Computed values

Q: What does MACE-MPA-0 (machine-learned potential) give for Ru3Rh2Ag (P3m1)?
A: The cell volume per atom is 14.5 Å³ per atom.

Q: What does HSE12s give for Hf3PbC (Cmcm)?
A: The cell volume per atom is 18.8 Å³ per atom.

Task: estimate the PET-MAD-S 1.6 (machine-learned potential) result for Zr3CdC (Pm-3m).
Answer: cell volume per atom 18.9 Å³ per atom

Task: estimate the BEEF-vdW result for ordered Mg0.4Zn0.6S0.4Se0.6 (R3m).
Answer: cell volume per atom 23.7 Å³ per atom

Task: estimate the DFT-PBEsol result for NbMoSi (P-62m).
Answer: cell volume per atom 15.1 Å³ per atom

Task: estimate the SevenNet-0 (machine-learned potential) result for LaZrNO2 (I212121).
Answer: cell volume per atom 14.5 Å³ per atom

Q: What does r²SCAN+SOC give for Ti2NbPd (Fm-3m)?
A: The cell volume per atom is 16.0 Å³ per atom.

Task: estimate the DFT-r2SCAN result for CsRbSrSe2O8 (R3m).
Answer: cell volume per atom 17.1 Å³ per atom